Calculated properties

CoCrO3 in R3c | r²SCAN | net moment 0.60 μB per atom
Bi4Th3O11I2 in Cm | r²SCAN+rVV10 | net moment 0.00 μB per atom
Lu2MgZrO6 in Cmc21 | HSE06 | net moment 0.00 μB per atom
Cs2NbVBr6 in P-3m1 | r²SCAN+rVV10 | net moment 0.60 μB per atom